Calculated properties

Task: estimate the r2SCAN result for ZrTi$_4$Rh (C2/m, No. 12).
Answer: number of 4d electrons per zirconium atom in filled states 3.2, band center ε_4d − E$_F$ of occupied Zr states -1.91 eV, number of 3d electrons per titanium atom in filled states 2.9, band center ε_3d − E$_F$ of occupied Ti states -1.41 eV, number of 4d electrons per rhodium atom in filled states 8.3 and band center ε_4d − E$_F$ of occupied Rh states -3.50 eV

Task: estimate the r2SCAN result for Hf$_2$BSb (P6$_3$/mmc, No. 194).
Answer: number of 5p electrons per antimony atom in filled states 3.5 and band center ε_5p − E$_F$ of occupied Sb states -3.26 eV

Q: What does r2SCAN give for MnPd$_7$As$_2$ (I4/mmm, No. 139)?
A: The number of 3d electrons per manganese atom in filled states is 5.4, the band center ε_3d − E$_F$ of occupied Mn states is -3.05 eV, the number of 4d electrons per palladium atom in filled states is 9.3, the band center ε_4d − E$_F$ of occupied Pd states is -3.18 eV, the number of 4s electrons per arsenic atom in filled states is 1.6 and the band center ε_4s − E$_F$ of occupied As states is -12.27 eV.

Q: What does r2SCAN give for RbK2AgF4 (Cmcm)?
A: The number of 2p electrons per fluorine atom in filled states is 5.8 and the fluorine 2p band centre (filled states only, valence band top at zero) is -2.25 eV.

Task: estimate the r2SCAN+rVV10 result for Rb2Sc2USe6 (C2/m).
Answer: number of 4p electrons per rubidium atom in filled states 6.0, rubidium 4p band centre (filled states only, valence band top at zero) -11.37 eV, number of 3d electrons per scandium atom in filled states 1.6, number of 6d electrons per uranium atom in filled states 2.4, number of 5f electrons per uranium atom in filled states 2.9 and uranium 5f band centre (filled states only, valence band top at zero) -0.64 eV

Task: estimate the r2SCAN result for Eu3InO6 (Cmc21).
Answer: number of 5d electrons per europium atom in filled states 1.2, europium 5d band centre (filled states only, valence band top at zero) -2.89 eV, number of 4f electrons per europium atom in filled states 6.2, europium 4f band centre (filled states only, valence band top at zero) -1.06 eV, number of 5s electrons per indium atom in filled states 0.6 and indium 5s band centre (filled states only, valence band top at zero) -5.24 eV

Q: What does r2SCAN+rVV10 give for EuAgBi (P63/mmc)?
A: The number of 5d electrons per europium atom in filled states is 1.5, the number of 4f electrons per europium atom in filled states is 6.9, the band center ε_4f − E$_F$ of occupied Eu states is -0.34 eV, the number of 4d electrons per silver atom in filled states is 9.8, the band center ε_4d − E$_F$ of occupied Ag states is -5.34 eV and the number of 6s electrons per bismuth atom in filled states is 1.6.

Q: What does r2SCAN+U give for Ba$_2$Cu$_2$Cm$_2$Ti$_2$O$_{11}$ (P4/mmm, No. 123)?
A: The occupation number n_5f per Cm atom is 7.1, the occupied Cm 5f band center relative to the VBM is -1.85 eV, the number of 3d electrons per titanium atom in filled states is 1.9, the titanium 3d band centre (filled states only, valence band top at zero) is -4.38 eV, the number of 2p electrons per oxygen atom in filled states is 5.0 and the oxygen 2p band centre (filled states only, valence band top at zero) is -3.26 eV.

Q: What does r2SCAN give for Ba2Ag2CoO2Se2 (I4/mmm)?
A: The number of 2p electrons per oxygen atom in filled states is 5.3, the oxygen 2p band centre (filled states only, valence band top at zero) is -2.60 eV, the number of 4p electrons per selenium atom in filled states is 5.1 and the selenium 4p band centre (filled states only, valence band top at zero) is -2.33 eV.

Task: estimate the r2SCAN result for CaCoAs$_2$ (P4/nmm, No. 129).
Answer: number of 3d electrons per cobalt atom in filled states 8.0, band center ε_3d − E$_F$ of occupied Co states -2.23 eV, number of 4s electrons per arsenic atom in filled states 1.7, band center ε_4s − E$_F$ of occupied As states -11.22 eV, number of 4p electrons per arsenic atom in filled states 3.9 and band center ε_4p − E$_F$ of occupied As states -3.43 eV

Q: What does r2SCAN give for CaIrPtGe$_2$ (I$\bar{4}$m2, No. 119)?
A: The number of 4p electrons per germanium atom in filled states is 3.1 and the band center ε_4p − E$_F$ of occupied Ge states is -4.41 eV.

Task: estimate the r2SCAN result for CaPt2Zn (R-3m).
Answer: number of 5d electrons per platinum atom in filled states 9.3, band center ε_5d − E$_F$ of occupied Pt states -3.21 eV, number of 3d electrons per zinc atom in filled states 10 and band center ε_3d − E$_F$ of occupied Zn states -7.37 eV

Q: What does r2SCAN give for La$_2$MgGaN (P4/mmm, No. 123)?
A: The number of 4p electrons per gallium atom in filled states is 2.4, the band center ε_4p − E$_F$ of occupied Ga states is -1.08 eV, the number of 2p electrons per nitrogen atom in filled states is 4.2 and the band center ε_2p − E$_F$ of occupied N states is -3.29 eV.

Task: estimate the r2SCAN+rVV10 result for Cs2ZrBi2 (Ibam).
Answer: number of 6p electrons per bismuth atom in filled states 4.1 and bismuth 6p band centre (filled states only, valence band top at zero) -1.57 eV

Q: What does r2SCAN+rVV10 give for C$_{14}$H$_6$BiClN$_2$O$_4$ (P$\bar{1}$, No. 2)?
A: The number of 2p electrons per oxygen atom in filled states is 4.7, the oxygen 2p band centre (filled states only, valence band top at zero) is -3.02 eV, the number of 2p electrons per nitrogen atom in filled states is 3.5, the nitrogen 2p band centre (filled states only, valence band top at zero) is -4.54 eV, the number of 1s electrons per hydrogen atom in filled states is 0.7 and the hydrogen 1s band centre (filled states only, valence band top at zero) is -5.75 eV.

Q: What does r2SCAN give for ScZr$_5$ (Amm2, No. 38)?
A: The number of 3d electrons per scandium atom in filled states is 1.8, the band center ε_3d − E$_F$ of occupied Sc states is -1.11 eV, the number of 4d electrons per zirconium atom in filled states is 3.1 and the band center ε_4d − E$_F$ of occupied Zr states is -1.38 eV.

Task: estimate the r2SCAN+rVV10 result for Cs4OIBr (P21/m).
Answer: number of 4p electrons per bromine atom in filled states 5.8 and bromine 4p band centre (filled states only, valence band top at zero) -2.83 eV

Q: What does r2SCAN+rVV10 give for Tl2Pb3USe6 (C2/m)?
A: The number of 6d electrons per uranium atom in filled states is 2.3, the number of 5f electrons per uranium atom in filled states is 2.9, the uranium 5f band centre (filled states only, valence band top at zero) is -0.52 eV, the number of 4p electrons per selenium atom in filled states is 4.5 and the selenium 4p band centre (filled states only, valence band top at zero) is -2.29 eV.

Task: estimate the r2SCAN result for CaSc3S4 (Cmmm).
Answer: number of 3d electrons per scandium atom in filled states 1.9, number of 3p electrons per sulfur atom in filled states 4.9 and band center ε_3p − E$_F$ of occupied S states -5.37 eV

Task: estimate the r2SCAN+U result for RbV$_2$(PO$_4$)$_3$ (C2, No. 5).
Answer: number of 4p electrons per rubidium atom in filled states 6.0, rubidium 4p band centre (filled states only, valence band top at zero) -8.98 eV, number of 3d electrons per vanadium atom in filled states 2.9, vanadium 3d band centre (filled states only, valence band top at zero) -3.79 eV, number of 3p electrons per phosphorus atom in filled states 1.0 and phosphorus 3p band centre (filled states only, valence band top at zero) -6.13 eV

Q: What does r2SCAN+rVV10 give for C$_{24}$H$_{10}$N$_2$Na$_2$O$_{18}$Zn$_4$ (C2/m, No. 12)?
A: The number of 3d electrons per zinc atom in filled states is 9.9, the zinc 3d band centre (filled states only, valence band top at zero) is -4.08 eV, the number of 2p electrons per carbon atom in filled states is 2.5, the carbon 2p band centre (filled states only, valence band top at zero) is -5.00 eV, the number of 2p electrons per oxygen atom in filled states is 4.8 and the oxygen 2p band centre (filled states only, valence band top at zero) is -3.11 eV.

Task: estimate the r2SCAN+U result for CuPd2F6 (P42/mnm).
Answer: number of 3d electrons per copper atom in filled states 9.1, copper 3d band centre (filled states only, valence band top at zero) -3.91 eV, number of 4d electrons per palladium atom in filled states 8.3, palladium 4d band centre (filled states only, valence band top at zero) -1.95 eV, number of 2p electrons per fluorine atom in filled states 5.7 and fluorine 2p band centre (filled states only, valence band top at zero) -4.40 eV

Q: What does r2SCAN+U give for SrV3O7 (Pnma)?
A: The number of 3d electrons per vanadium atom in filled states is 3.0, the vanadium 3d band centre (filled states only, valence band top at zero) is -3.53 eV, the number of 2p electrons per oxygen atom in filled states is 4.9 and the oxygen 2p band centre (filled states only, valence band top at zero) is -4.01 eV.

Task: estimate the r2SCAN+rVV10 result for C$_{13}$H$_{11}$ClN$_2$O$_7$ (P$\bar{1}$, No. 2).
Answer: number of 2p electrons per nitrogen atom in filled states 2.4, nitrogen 2p band centre (filled states only, valence band top at zero) -6.51 eV, number of 3p electrons per chlorine atom in filled states 1.4 and chlorine 3p band centre (filled states only, valence band top at zero) -6.97 eV

Task: estimate the r2SCAN result for Ni$_{10}$GaB$_3$ (Fm$\bar{3}$m, No. 225).
Answer: number of 2p electrons per boron atom in filled states 2.8 and band center ε_2p − E$_F$ of occupied B states -4.61 eV

Q: What does r2SCAN give for Ti$_4$MoNi$_3$ (Pmmm, No. 47)?
A: The number of 3d electrons per titanium atom in filled states is 2.9, the band center ε_3d − E$_F$ of occupied Ti states is -2.09 eV, the number of 4d electrons per molybdenum atom in filled states is 5.7, the band center ε_4d − E$_F$ of occupied Mo states is -1.98 eV, the number of 3d electrons per nickel atom in filled states is 8.8 and the band center ε_3d − E$_F$ of occupied Ni states is -2.56 eV.

Task: estimate the r2SCAN result for HfTaAs (Pnma, No. 62).
Answer: number of 5d electrons per hafnium atom in filled states 3.2, band center ε_5d − E$_F$ of occupied Hf states -2.91 eV, number of 5d electrons per tantalum atom in filled states 4.2, band center ε_5d − E$_F$ of occupied Ta states -2.78 eV, number of 4s electrons per arsenic atom in filled states 1.4 and band center ε_4s − E$_F$ of occupied As states -12.96 eV

Q: What does r2SCAN give for La$_2$MgNi$_{16}$ (R3m, No. 160)?
A: The number of 5d electrons per lanthanum atom in filled states is 2.5, the band center ε_5d − E$_F$ of occupied La states is -2.90 eV, the number of 4f electrons per lanthanum atom in filled states is 0.3, the band center ε_4f − E$_F$ of occupied La states is -1.86 eV, the number of 3d electrons per nickel atom in filled states is 8.8 and the band center ε_3d − E$_F$ of occupied Ni states is -2.01 eV.

Q: What does r2SCAN give for Ba$_8$ZrTi$_7$O$_{24}$ (I4mm, No. 107)?
A: The number of 2p electrons per oxygen atom in filled states is 5.1 and the oxygen 2p band centre (filled states only, valence band top at zero) is -2.10 eV.

Task: estimate the r2SCAN result for V$_{12}$ZnGa$_3$ (Pmmm, No. 47).
Answer: number of 3d electrons per vanadium atom in filled states 4.0, band center ε_3d − E$_F$ of occupied V states -1.51 eV, number of 3d electrons per zinc atom in filled states 9.9, band center ε_3d − E$_F$ of occupied Zn states -7.32 eV, number of 4s electrons per gallium atom in filled states 1.2 and band center ε_4s − E$_F$ of occupied Ga states -7.34 eV

Q: What does r2SCAN give for SrPt$_3$In$_2$ (P6/mmm, No. 191)?
A: The number of 5d electrons per platinum atom in filled states is 9.1, the band center ε_5d − E$_F$ of occupied Pt states is -3.16 eV, the number of 5s electrons per indium atom in filled states is 1.2, the band center ε_5s − E$_F$ of occupied In states is -6.40 eV, the number of 5p electrons per indium atom in filled states is 2.3 and the band center ε_5p − E$_F$ of occupied In states is -3.60 eV.

Q: What does r2SCAN give for Tl$_3$Y(PO$_4$)$_2$ (P$\bar{3}$m1, No. 164)?
A: The number of 3p electrons per phosphorus atom in filled states is 1.1, the phosphorus 3p band centre (filled states only, valence band top at zero) is -4.87 eV, the number of 2p electrons per oxygen atom in filled states is 5.0 and the oxygen 2p band centre (filled states only, valence band top at zero) is -2.38 eV.